First-principles data

When C migration along O–Si⁴⁺–O at the Si(110)/SiO2 interface (model A, site 8, Si–O–Si angles 129° and 153°) is calculated with PET-MAD (a learned potential), the energy difference for the hop (final minus initial) is -0.172 eV and the activation energy for migration is 1.82 eV.
We ran BEEF-vdW (VASP) on atomic oxygen on the Co–Co–Ni(111) surface and found that its O adsorption energy at 1/4 ML coverage is -2.50 eV and its Δφ(θ = 1/4 ML) is 0.62 eV.
When the Mo Σ3(112) GB with a vacancy at the tight site (2× supercell) is calculated with r2SCAN (our DFT code, relaxing), the segregation energy normalised per defect is -0.52 eV, the grain boundary energy is 2.29 J/m^2, the excess volume ΔV/A is 0.485 angstrom and the specific resistance is 0.8604 fΩ m².
We ran PET-MAD (a learned potential) on silicon diffusion via Si¹⁺-O-Si⁴⁺ at the model A SiO2/Si(110) interface (across 28, Si-O-Si bond angle 150°) and found that its formation energy E_f relative to the atom in bulk crystalline Si is 2.18 eV and its energy difference for the hop (final minus initial) is 0.527 eV.
We ran LDA (CP2K, unrelaxed, minimal basis) on the Mo Σ5(310) GB with O_i (site 3) + C_Mo (loose site) + O_Mo (tight site) and found that its specific resistance is 1.084 fΩ m².
We ran DFT (r2SCAN) on Sb substituting for Si in plane 3 (site 1, 4 Si neighbors) at the a-Ni0.50Si0.50/Si interface, sample 3 and found that its dopant-induced volume change is 8.27 Å3, its energy retained once the dopant has been removed is 0.0012 eV and its absolute residual volume change after dopant removal is 0.23 Å3.
When a Σ9(114) grain boundary in Mo with S at interstitial sites 1 and 2 is calculated with PET-MAD (a learned potential), the segregation energy normalised per defect is -2.29 eV and the excess volume ΔV/A is 1.06 angstrom.
We ran hybrid DFT (HSE06) on S migration along Si²⁺–O–Ge (Ge substituting for Si⁴⁺) at the Si(001)/SiO2 interface (model A, across 15, ∠Si–O–Si = 142°) and found that its formation energy E_f relative to the atom in bulk crystalline Si is 1.15 eV and its energy difference for the hop (final minus initial) is -0.183 eV.
We ran the mean of r2SCAN and BEEF-vdW on the +1.5%-strained Tc(1 ML)/Ni(111) surface with adsorbed oxygen (remark: a layer is far from its own lattice) and found that its O adsorption energy at 1/4 ML coverage is -3.25 eV, its adsorption energy of oxygen on increasing the coverage from 1/4 to 1/2 ML is -2.39 eV, its differential adsorption energy of oxygen on going from 1/2 to 1 monolayer is -2.09 eV, its Δφ(θ = 1/4 ML) is 0.31 eV, its perpendicular stretch frequency ν_⊥ of O adatoms at 1/4 ML is 600 cm⁻¹ and its layer inversion energy for the two outermost layers under adsorbed oxygen is 0.23 eV/atom.
When the oxygen diffusion step along Si³⁺-AlH-Ge, with AlH in place of the bridging oxygen and germanium in place of the other Si³⁺, at the model D interface between (110) silicon and SiO2 (crossing 13, Si-O-Si bond angle of 137°) is calculated with HSE06 (VASP, on relaxed structures), the formation energy E_f relative to the atom in bulk crystalline Si is -2.15 eV and the energy difference for the hop (final minus initial) is 1.61 eV.
We ran LDA (SIESTA, on a learned potential's structure, single-ζ) on a Σ5(210) GB in Cu with S substituted at both the expanded site and the compressed site and found that its specific resistance is 2.785 fΩ m².
When O migration along O–Si⁴⁺–O in amorphous SiO2 (model E, site 1, ∠Si–O–Si = 112° and 160°) is calculated with PET-MAD (a learned potential), the formation energy E_f relative to the atom in bulk crystalline Si is 4.86 eV and the activation energy for migration is 2.14 eV.